First-principles data

Ziman's formula (on r2SCAN's electron-phonon coupling, with PBEsol's spin-orbit correction) run on Sc2Pt (Pnma, #62) finished: (1/ρ)(dρ/dT) of the phonon-limited resistivity at room temperature in r2SCAN with any SOC correction = 0.358 % per K
Ziman's formula (on r2SCAN's electron-phonon coupling, with PBEsol's spin-orbit correction) run on Li2IrGa (F-43m, #216) finished: (1/ρ)(dρ/dT) of the phonon-limited resistivity at room temperature in r2SCAN with any SOC correction = 0.376 % per K
Ziman's formula (on r2SCAN's electron-phonon coupling, with PBEsol's spin-orbit correction) run on Th2Ge (I4/mcm, #140) finished: (1/ρ)(dρ/dT) of the phonon-limited resistivity at room temperature in r2SCAN with any SOC correction = 0.345 % per K
Ziman's formula (on r2SCAN's electron-phonon coupling, with PBEsol's spin-orbit correction) run on Hf2GeC MAX phase finished: (1/ρ)(dρ/dT) of the phonon-limited resistivity at room temperature in r2SCAN with any SOC correction = 0.363 % per K
Ziman's formula (on r2SCAN's electron-phonon coupling, with PBEsol's spin-orbit correction) run on Hf2Ge (I4/mcm, #140) finished: (1/ρ)(dρ/dT) of the phonon-limited resistivity at room temperature in r2SCAN with any SOC correction = 0.355 % per K
Ziman's formula (on r2SCAN's electron-phonon coupling, with PBEsol's spin-orbit correction) run on CaIrSn2 (Cmcm, #63) finished: (1/ρ)(dρ/dT) of the phonon-limited resistivity at room temperature in r2SCAN with any SOC correction = 0.352 % per K
Ziman's formula (on r2SCAN's electron-phonon coupling, with PBEsol's spin-orbit correction) run on PtSbTe (P213, #198) finished: (1/ρ)(dρ/dT) of the phonon-limited resistivity at room temperature in r2SCAN with any SOC correction = 0.345 % per K
Ziman's formula (on r2SCAN's electron-phonon coupling, with PBEsol's spin-orbit correction) run on La3SbO (Pm-3m, #221) finished: (1/ρ)(dρ/dT) of the phonon-limited resistivity at room temperature in r2SCAN with any SOC correction = 0.348 % per K
Ziman's formula (on r2SCAN's electron-phonon coupling, with PBEsol's spin-orbit correction) run on CePd5Ag2 (I4/mmm, #139) finished: (1/ρ)(dρ/dT) of the phonon-limited resistivity at room temperature in r2SCAN with any SOC correction = 0.348 % per K
Ziman's formula (on r2SCAN's electron-phonon coupling, with PBEsol's spin-orbit correction) run on K2Pd2Sn (Immm, #71), spin-orbit: if heavy finished: (1/ρ)(dρ/dT) of the phonon-limited resistivity at room temperature in r2SCAN with any SOC correction = 0.341 % per K
Ziman's formula (on r2SCAN's electron-phonon coupling, with PBEsol's spin-orbit correction) run on TaRu7 (P-6m2, #187) finished: (1/ρ)(dρ/dT) of the phonon-limited resistivity at room temperature in r2SCAN with any SOC correction = 0.371 % per K
Ziman's formula (on r2SCAN's electron-phonon coupling, with PBEsol's spin-orbit correction) run on Ta5Re3 (P4/mmm) finished: (1/ρ)(dρ/dT) of the phonon-limited resistivity at room temperature in r2SCAN with any SOC correction = 0.365 % per K
Ziman's formula (on r2SCAN's electron-phonon coupling, with PBEsol's spin-orbit correction) run on HfZr2C3 (P-3m1) finished: (1/ρ)(dρ/dT) of the phonon-limited resistivity at room temperature in r2SCAN with any SOC correction = 0.508 % per K
Ziman's formula (on r2SCAN's electron-phonon coupling, with PBEsol's spin-orbit correction) run on LuPt (Pnma, #62) finished: (1/ρ)(dρ/dT) of the phonon-limited resistivity at room temperature in r2SCAN with any SOC correction = 0.343 % per K
Ziman's formula (on r2SCAN's electron-phonon coupling, with PBEsol's spin-orbit correction) run on BaPtIn3 (I4mm) finished: (1/ρ)(dρ/dT) of the phonon-limited resistivity at room temperature in r2SCAN with any SOC correction = 0.342 % per K
Ziman's formula (on r2SCAN's electron-phonon coupling, with PBEsol's spin-orbit correction) run on ScIn2Te4 (R-3m, #166) finished: (1/ρ)(dρ/dT) of the phonon-limited resistivity at room temperature in r2SCAN with any SOC correction = 0.341 % per K